{"formula": "Zn2(NH2)F3", "sg": "C2", "xc": "r2SCAN+rVV10", "net magnetic moment [μB per atom]": 0.0}
{"formula": "AcAu2", "sg": "P6/mmm", "xc": "DFT-PBE", "net magnetic moment [μB per atom]": 0.0}
{"formula": "InGa11B4O24", "sg": "Pm", "xc": "DFT-r2SCAN", "net magnetic moment [μB per atom]": 0.0}
{"formula": "NiPdH2", "sg": "P4/mmm", "xc": "DFT-r2SCAN", "net magnetic moment [μB per atom]": 0.0}
{"formula": "In2TaSe2", "sg": "R3m", "xc": "r2SCAN+rVV10", "net magnetic moment [μB per atom]": 0.0}
{"formula": "ScRh2Sb", "sg": "I4/mmm", "xc": "DFT-r2SCAN", "net magnetic moment [μB per atom]": 0.0}
{"formula": "Ca3WO6", "sg": "R3", "xc": "DFT-r2SCAN", "net magnetic moment [μB per atom]": 0.0}
{"formula": "LiLa3Bi5", "sg": "P63/mcm", "xc": "r2SCAN+rVV10", "net magnetic moment [μB per atom]": 0.0}